First-principles data

We ran HSE06 on r2SCAN geometries on a Zn atom (neighbours O at 1.89, 1.90, 2.03 and 2.04 Å; nearest metal In at 2.87 Å; 7.02 Å from the defect) at an O vacancy holding one H (charge 0; as H on metal; the missing O was bonded to 1 In, 1 Ga and 1 Zn; nearest metals In at 2.1 Å, Zn at 2.1 Å, Ga at 3.0 Å, Ga at 3.5 Å and Zn at 3.7 Å) in a-InGaZnO₄ at a low density of 4.75 g/cm³ (remark: a learned potential made the glass; this form is never the stable one in HSE06) and found that its s contribution to the local spin moment in the PAW sphere is 0.001 electrons, its p spin population ρ_p inside the atom's PAW sphere is 0.002 electrons and its d component of the site-projected spin magnetisation (PAW sphere) is 0.003 electrons.
When a Zn atom (neighbours O at 1.94, 1.97, 2.01 and 2.05 Å; nearest metal In at 2.96 Å; 4.78 Å from the defect) at an O vacancy with two H 2.4 and 2.7 Å away (charge +1; as H2; the missing O was bonded to 1 In, 1 Ga and 1 Zn; the metals nearest to the vacant site are Ga at 2.0 Å, Zn at 2.0 Å, In at 2.9 Å, Ga at 3.1 Å and Ga at 3.2 Å) in amorphous In-Ga-Zn oxide (In:Ga:Zn = 1:2:1) is calculated with r²SCAN (remark: a learned potential made the glass; this form is never the stable one in HSE06), the s contribution to the local spin moment in the PAW sphere is 0.003 electrons, the p spin population ρ_p inside the atom's PAW sphere is 0.002 electrons and the d component of the site-projected spin magnetisation (PAW sphere) is 0.001 electrons.
When a Zn atom (neighbours O at 1.92, 1.95, 2.05 and 2.15 Å; nearest metal Ga at 2.95 Å; 5.34 Å from the defect) at an O vacancy holding one H (charge 0; as H on metal; the missing O was bonded to 3 Ga; nearest metals Ga at 2.2 Å, Ga at 2.3 Å, Ga at 2.4 Å, Ga at 2.7 Å and Zn at 3.0 Å) in a-GaZnO (Ga:Zn = 2:1) is calculated with HSE06 on r2SCAN geometries (remark: a learned potential made the glass; this form is never the stable one in HSE06), the s contribution to the local spin moment in the PAW sphere is 0.001 electrons, the p spin population ρ_p inside the atom's PAW sphere is 0.000 electrons and the d component of the site-projected spin magnetisation (PAW sphere) is 0.000 electrons.
We ran LAK on r2SCAN geometries on an O atom (neighbours Ga at 1.84 Å (which has 3 O), Ga at 1.88 Å (5 O), Ga at 1.98 Å (3 O); 2.39 Å from the defect) at an O vacancy with one H 3.4 Å away (charge 0; as H on metal; the missing O was bonded to 3 Ga; the metals nearest to the vacant site are Ga at 2.2 Å, Ga at 2.4 Å, Ga at 2.6 Å, Ga at 3.1 Å and Ga at 3.3 Å) in Ga₂O₃ in the amorphous state (remark: a learned potential made the glass; this form is never the stable one in HSE06) and found that its s contribution to the local spin moment in the PAW sphere is 0.009 electrons and its p spin population ρ_p inside the atom's PAW sphere is 0.052 electrons.